## Ni2PdCd4 in I4/mmm
r2SCAN results
remark: doubtful: the cell and its end members may not have kept one structure
mixing enthalpy with respect to Immm Pd3Cd4 and Immm Ni3Cd4: 4.804 meV atom⁻¹